First-principles data

According to r2SCAN meta-GGA, the monoclinic Sr3Au2Ge2 (001) surface (C2/m) (7.2 Å thick) has a surface energy per unit area of 0.8 J/m².